## CdSnO<sub>3</sub> in Pnma, No. 62
HSE06 results
mean atomic volume: 12.1 A^3/atom